formula, system, theory, remark, transition level above valence band of 4H-SiC (+1/0) [eV]
"a C dangling bond (backed by three C, a C on a Si site of the top layer) with N in place of the C near the interface of SiO2 on the polar faces of 4H-SiC (model 4)", "1.1 Å into the 4H-SiC from interface 1, the Si face, (0001), of 4H-SiC against SiO2", hybrid DFT (HSE06), one site in one model; this method missed its lab check, 0.79